First-principles data

With HSEsol, we obtain for FeIn3 (P42/mnm) (on the lattice of RuIn3) a net moment of 0.7 μB/atom.
Calculations on IrCo3 (Imm2) with HSE06 yield a net moment of 1.7 μB/atom.
With WC, we obtain for Mn3PtPdNi7 (Pmmm) (external pressure of 3 GPa) a net moment of 1.2 μB/atom.
With HISS, we obtain for U2O2Te (I4/mmm) a net moment of 1.2 μB/atom.
Calculations on Mn3Ge (Pm-3m) with PBEsol+SOC yield a net moment of 1.3 μB/atom. Experiment gives Mn3Ge (D0_22, I4/mmm) a saturation moment per atom of 0.23 μB (298 K, composition Mn3.4Ge).
With PBEsol, we obtain for Fe2Pt7 (P-31m) a net moment of 0.9 μB/atom.
Calculations on MnGeO4 (C2/m) with r2SCAN yield a net moment of 0.5 μB/atom.
Calculations on Cs2VF2I4 (I4/mmm) with HSE06 yield a net moment of 0.1 μB/atom.